Calculated properties

formula; space group; case; method; remark; defect formation energy [eV]
In4Al2P3As3; R3; point defect V_P^{0}, 24-atom cell, from the pure elements; SOGGA; -; 2.83
YPdZnGe2; I-4m2; point defect V_Zn^{0}, 25-atom cell, from the pure elements; HSE06; doubtful: it includes the strain energy of another functional's geometry; 0.37
SnZrNb2S8; P2/m; neutral Nb interstitial, 24-atom cell, from the pure elements; r2SCAN+D3(BJ); -; -1.62
Mg2Hf2Pt3; R3m; neutral Pt vacancy (site 1 of 3), 28-atom cell, from the pure elements; PET-OMAD-S (machine-learned potential); -; 3.49
YZr2Pd9; P4/mmm; point defect V_Pd^{0} (site 2 of 4), 24-atom cell, from the pure elements; r2SCAN+rVV10+SOC; -; 2.41
TiFe2Co5; I4/mmm; point defect Fe_Ti^{0}, 32-atom cell, from the pure elements; PBEsol; doubtful; 1.16
MgScCu4; F-43m; point defect V_Mg^{0}, 48-atom cell, from the pure elements; BEEF-vdW; doubtful: it includes the strain energy of another functional's geometry; 1.64
CaSe2O5; C2/c; neutral O vacancy (site 3 of 3), 32-atom cell, from the pure elements; HSE06; -; 2.20
HfZrSSe3; P-3m1; point defect S_i^{0}, 48-atom cell, from the pure elements; PET-MAD-S 1.6+D3(BJ) (machine-learned potential); -; 0.95
SrAg2GaSn; I4mm; point defect Ga_Ag^{0}, 25-atom cell, from the pure elements; r2SCAN+SOC; doubtful: it includes the strain energy of another functional's geometry; -0.35
Nb2CuC; P63/mmc; point defect V_C^{0}, 32-atom cell, from the pure elements; PET-MAD-S 1.6 (machine-learned potential); -; 2.65
ordered Ge0.875Si0.125; Pm; point defect Ge_i^{0}, 64-atom cell, Ge-rich; LDA; doubtful: it includes the strain energy of another functional's geometry; 2.62